We ran ωB97X-D3(BJ) on the product complex of the gas-phase reaction Si(CH3)3(NHSi(CH3)3) + HOSiH2OSiH2OH → Si(CH3)3(OSiH2OSiH2OH) + Si(CH3)3(NH2) (singlet; second reactant: a molecular model of a pair of neighbouring silanols; surface modeled: silica) and found that its entropy relative to the separated reactants at 298 K and 1 bar is -190.3 J/(mol K) and its sum of Hirshfeld atomic charges Σq over the fragment from reactant 1 is 0.22 e. When Ti segregant at the Σ3 (111)[1-10] STGB in bcc W (one segregated atom for every 0.70 nm² of boundary) is calculated with PBEsol (remark: the same calculation in r2SCAN missed its lab check), the solute segregation energy to the lowest-energy site from a substitutional site in bulk W (negative if bound) is 0.21 eV. We ran scalar-relativistic PBE0 on an isolated system of one neutral cobalt atom and one neutral lanthanum atom (lowest electronic state found, unrestricted calculation) (remark: unlike r2SCAN's) and found that its 2M_S at R = 0.6 Å is 2. We ran harmonic transition-state theory on rev-vdW-DF2 on the reaction CH2CHCCH* + O* → CHCHCCH* + OH* on Mo(110) (remark: this method missed its lab check on barriers) and found that its log10 k_fwd (s⁻¹ per site, unit coverages) at 200 °C is -1.1, its log10 k_fwd (s⁻¹ per site, unit coverages) at 300 °C is 1.3, its log10 k_fwd (s⁻¹ per site, unit coverages) at 400 °C is 3.1 and its log10(k_rev/s⁻¹) at 300 °C, per site at unit coverages is 8.0. When a Ga atom (neighbours O at 1.81, 1.85, 1.85 and 1.87 Å; nearest metal Ga at 2.90 Å; 4.75 Å from the defect) at an O vacancy holding one H (charge 0; as H on metal; the missing O was bonded to 3 Ga; nearest metals Ga at 1.7 Å, Ga at 1.8 Å, Ga at 2.1 Å, Ga at 3.4 Å and Ga at 3.4 Å) in amorphous Ga2O3 is calculated with LAK on r2SCAN geometries (remark: not checked against measurements; a learned potential made the glass; the isotropic part lacks core polarization; this form is never the stable one in HSE06), the A_iso(⁶⁹Ga) is 35.1 MHz, the ⁶⁹Ga principal HFCC (smallest in magnitude) is 33.0 MHz, the ⁶⁹Ga hyperfine coupling A_yy (intermediate-magnitude principal value) is 33.1 MHz and the largest-magnitude ⁶⁹Ga A-tensor principal component is 39.2 MHz. When the Ru(Hf) defect in monoclinic HfO2 (total magnetization (μB): 1 for q = -1, 0 for q = -2) is calculated with r2SCAN (remark: the host also self-traps holes; from an extrapolated curve; such barriers missed their lab check, and real ones can be far lower), the classical h⁺ capture barrier (CCD curve crossing, q_initial = -2) is 1.87 eV. When the H(i)–N(O) complex in ZnGaInO4 (space group P2/m) (Ga/Zn row ordering, q = 0, point group Cs) is calculated with PBEsol at r2SCAN's lattice, the H···O distance from the defect H atom to the nearest acceptor it points toward is 2.026 Å and the N–H bond length at the defect is 1.029 Å. We ran rev-vdW-DF2//r2SCAN+rVV10 on the etch step (*Ge)3GeF + HF(g) + H2O(g) → (*Ge)2GeF2 + *GeH + H2O(g) (HF breaking the Ge-Ge back bond, with H2O as the proton's relay) on (111)-oriented germanium in which every top surface atom carries one H atom (1.25 nm² surface cell) (remark: r2SCAN+rVV10 missed its lab check on barriers) and found that its reaction barrier measured from the adsorbed initial state is 2.16 eV, its saddle-point energy relative to the separated-reactant asymptote is 1.25 eV and its E(TS) − E(adsorbed products) is 1.18 eV. When the reaction In-O + HF → In-F + H-O of one molecule with one In-O bond in vitreous In2O3 (one typical site: 2.3 Å bond, attacked In with 7 O neighbors, leaving O with 4 In neighbors, angles to the bond 99°, 107° and 121°) is calculated with PBE0-D3(BJ) on r2SCAN+rVV10 geometries (remark: a learned potential made the glass), the calculated zone-center band gap of the bare supercell before adding the molecule is 2.91 eV. We ran RPBE + harmonic transition-state theory on rescaled r2SCAN geometries and vibrations on migration of the hydrogen interstitial in TaN (space group P-62m) (over-barrier hopping only, along [001], where diffusion is fastest) (remark: not checked against measurements) and found that its log10 of the diffusion coefficient in m²/s at 100 °C is -35.7, its log10 of the diffusion coefficient in m²/s at 400 °C is -22.3, its log10 of the diffusion coefficient in m²/s at 800 °C is -16.1, its diffusion E_a (local Arrhenius slope, 400 °C) is 2.23 eV and its log10 of the diffusion pre-exponential factor D_0 (m²/s) at 400 °C is -5.6. When the gas-phase DEA reaction TiO(OH) + e⁻ → Ti(OH)⁻ + O is calculated with r2SCAN-D4//ωB97X-D3(BJ) (remark: not checked against measurements), the reaction threshold energy from thermochemistry at 0 K is 6.47 eV. We ran r2SCAN+rVV10//rev-vdW-DF2 on Al(N(CH3)2)3F adsorbed on the Al-terminated Al3Ta(110) surface (remark: the same calculation in rev-vdW-DF2 missed its lab check) and found that its formation energy referenced to solid Al and gas-phase CH4, NH3, HF and H2 is 0.92 eV. We ran PBE0-D3(BJ)//ωB97X-D3(BJ) on the gas-phase reaction Ru(C2H5)Cp(CO) + C6H5OH → RuH(OC6H5)(C2H5)Cp(CO) (second reactant: a molecular model of a phenolic hydroxyl; surface modeled: an oxidised carbon mask, or a resist) (remark: not checked against measurements) and found that its activation enthalpy at 298 K relative to the separated reactants on the singlet surface is 81.7 kJ mol⁻¹. When the reaction CoCp(CO)* → Co(CO)* + (Cp)* on Co(0001) is calculated with RPBE//rev-vdW-DF2 (remark: this method puts whole depositions too far uphill), the ΔE_r (each adsorbed species calculated separately) is 0.93 eV. We ran HSE06 ΔSCF on r2SCAN geometries on the Zn(Si)–Ge(Si) complex in diamond cubic Si (space group Fd-3m) (charge -2, atom: Zn with 3 Si at 2.33 to 2.34 Å and 1 Ge at 2.39 Å, part of the defect) (remark: such values missed their lab check, which had only other elements; one k-point can split like atoms by about 0.3 eV) and found that its Zn 2p binding energy minus that of zinc substituting for silicon in charge state -2 is 0.00 eV. We ran scalar-relativistic PBE0 on an isolated system of one neutral scandium atom and one neutral thallium atom (state: lowest found, energy reference: free atoms) (remark: not checked against measurements; lacks spin-orbit coupling, which matters here) and found that its V(r = 1.6 Å) is 18.18 eV, its V(r = 1.8 Å) is 8.435 eV, its V(r = 2 Å) is 3.631 eV, its V(r = 2.2 Å) is 1.087 eV, its V(r = 2.4 Å) is -0.234 eV and its V(r = 2.6 Å) is -0.827 eV.